compound  symmetry  system  method  remark  result
Al3NiPt  P3m1  iridium-on-platinum substitution (Ir(Pt)), 1-in-6 replacement  DFT-PBEsol  -  substitution energy 0.43 eV
Bi2ClO4Tm  P4/mmm  neutral missing bismuth atom (v(Bi)), cell size N_atoms = 32  DFT-PBEsol  -  mean outward relaxation of the nearest neighbours around the defect 0.290 angstrom; maximum host-atom displacement 0.301 angstrom
Li6O8SbV  P2  -  DFT-PBEsol  doubtful  hole effective mass (harmonic mean over directions) 1.751 mₑ
BO3Tl3  P63/m  neutral missing thallium atom (v(Tl)), 28-atom supercell, referenced to the pure elements  SevenNet-l3i5 (machine-learned potential)  -  formation energy E_f 1.02 eV